DFT results

formula; case; theory; remark; result
bare (110) face of InP; "S atom (in F3S, which has no bond to the surface; bonded to 3 F) of reacted SF6 (split into F3S (with no bond to the surface), 2 × F (on In) and F (on P)), coverage 0.68 per nm²"; r2SCAN ΔSCF on r2SCAN+rVV10 geometries; "not checked against measurements; other products may be lower; less sure, as electrons probably drifted into a level that the hole pulls down; a charge-transfer final state, so the main line may lie higher"; "core-level S 2p3/2 binding-energy shift (relative to S bonded to 6 F in gaseous SF6) -5.52 eV; final-state (screening) part of the S 2p3/2 shift (relative to S bonded to 6 F in gaseous SF6) -2.73 eV"
amorphous Si2N2O with 1.7 NH2, 3.4 OH and 3.4 NH per nm²; "S atom (in CH3O3S, which has no bond to the surface; bonded to 3 O and C; accepting an H bond from N) of reacted MeSO3H (split into CH3O3S (with no bond to the surface) and H (on N)), coverage 0.85 per nm²"; PBEsol ΔSCF on r2SCAN+rVV10 geometries; "not checked against measurements; one small patch, and a learned potential made the glass; the surface is metastable, as it has a lower form; other products may be lower"; core-level S 2p3/2 binding-energy shift (relative to S bonded to 3 O and C in gaseous MeSO3H) -2.37 eV
TiN(111) slab capped by a complete layer of NH in place of the next N plane; "S atom (in F4S, which has no bond to the surface; bonded to 4 F) of reacted SF6 (split into F4S (with no bond to the surface) and 2 × F (on Ti)), coverage 1.08 per nm²"; RPBE ΔSCF on r2SCAN+rVV10 geometries; "not checked against measurements; an idealized termination; other products may be lower; a charge-transfer final state, so the main line may lie higher"; core-level S 2p3/2 binding-energy shift (relative to S bonded to 6 F in gaseous SF6, after adding the adsorbate-free surface's work function) -8.98 eV